{"formula": "Ni2HfCaC2", "sg": "No. 115", "xc": "PET-OMat-S (machine-learned potential)", "remark": "without LO-TO splitting", "highest phonon wavenumber at q = 0 (without LO–TO splitting) [cm⁻¹]": 848}